First-principles data

manganite (HMnO2), substitutional nitrogen on the oxygen site (3-fold site), sublattice concentration 1/16 / DFT (LDA) / theoretical highest occupied to lowest unoccupied eigenvalue gap 0.204 eV
Ga5NP4 (R3m), neutral P vacancy (site 3 of 4), 30-atom cell / DFT-PBE / theoretical highest occupied to lowest unoccupied eigenvalue gap 0.000 eV